According to ωB97M-V//r2SCAN+rVV10 with a CCSD(T) cluster correction, the reaction OH* + MeSH → SMe* + H2O (MeSH = methanethiol) on amorphous SiO$_{2}$ film surface with an areal OH density of 4.1/nm² (1.45 nm² supercell) (remark: r2SCAN+rVV10 missed its lab check on barriers; one patch of a glass that a learned potential made; the reference surface relaxed to a lower form; the slab has a lower form) has an E$_{TS}$ relative to the separated reactants of 1.44 eV.